{"formula": "FeHf4", "sg": "I4/m", "case": "at a pressure of 6 GPa", "xc": "PBEsol", "lowest optical phonon at the zone centre (negative if imaginary) [cm⁻¹]": 47.80}
{"formula": "YCaC4", "sg": "Cmmm", "xc": "PET-MAD-S 1.6 (machine-learned potential)", "lowest optical phonon at the zone centre (negative if imaginary) [cm⁻¹]": 98.48}
{"formula": "HfSr2Se4", "sg": "Pbam", "case": "constrained to the Sr2HfS4 lattice", "xc": "rev-vdW-DF2", "theoretical band gap [eV]": 0.80}
{"formula": "SnZn4Sb", "sg": "P4/mmm", "xc": "MACE-MPA-0 (machine-learned potential)", "volume [Å³/atom]": 22.4}
{"formula": "CrAsSiO", "sg": "P4/nmm", "xc": "HSE06", "theoretical band gap [eV]": 0.00}
{"formula": "YTi2Ir2", "sg": "Fmmm", "xc": "HSE06", "density of states within about 0.4 eV of the Fermi level [states/eV per atom]": 0.714}
{"formula": "In2ScAlN4", "sg": "Cmmm", "xc": "evGW@r2SCAN", "theoretical band gap [eV]": 2.14}
{"formula": "La6SnSiC2", "sg": "Fm-3m", "xc": "HSE06", "highest zone-centre vibration of the computed cell [cm⁻¹]": 408.3, "Poisson's ratio (Hill average)": 0.220, "longitudinal speed of sound in a polycrystal [km/s]": 4.649, "transverse speed of sound in a polycrystal [km/s]": 2.786, "elastic Debye temperature [K]": 303.3}
{"formula": "RuB", "sg": "P-6m2", "xc": "HSE06", "density of states within about 0.2 eV of the Fermi level [states/eV per atom]": 0.209, "mean Fermi velocity [10⁵ m/s]": 8.489}
{"formula": "Al6ZnCuLa2", "sg": "P4mm", "xc": "LAK", "remark": "doubtful", "density of states within about 0.2 eV of the Fermi level [states/eV per atom]": 0.238}
{"formula": "InKCl3", "sg": "R3", "case": "(0001)-plane biaxial strain: -0.5%", "xc": "r²SCAN", "volume [Å³/atom]": 31.7}
{"formula": "Zn2YSbO6", "sg": "R3", "xc": "SG4", "remark": "doubtful", "hole mass (harmonic mean over directions) [m_e]": 3.799}